Calculated properties

CCSD(T)//ωB97X-D3(BJ) gives dissociative electron attachment to gas-phase ReO₂ yielding O⁻ and ReO (remark: not checked against measurements; a ground state's spin is unsure; lacks the spin-orbit correction) an E_th (thermochemical, 0 K) of 5.41 eV.
PBE0-D3(BJ)//ωB97X-D3(BJ) gives the gas-phase dissociative electron attachment e⁻ + NbEtCl4 → NbEtCl3 + Cl⁻ (remark: not checked against measurements) an E_th (thermochemical, 0 K) of -0.35 eV.